RPBE run on Mn diffusion along the coincidence interface of Rh(111) with β-Si3N4(0001), matched at 25:3 surface cells, rotated by 30°, Si3N4 strained by 2% and 2% (remark: the same calculation in r2SCAN missed its lab check; an idealized interface) finished: E_m(Mn_Rh–V_Rh) along [1̄01] = 1.89 eV, E_m(Mn_Rh–V_Rh) along [12̄1] = 1.89 eV, diffusion barrier of the Mn interstitial or interstitialcy along [1̄01] = 2.01 eV, diffusion barrier of the Mn interstitial or interstitialcy along [12̄1] = 2.01 eV
RPBE run on Mn diffusion in bulk fcc Rh (remark: the same calculation in r2SCAN missed its lab check) finished: diffusion barrier of the Mn_RhV_Rh pair = 1.67 eV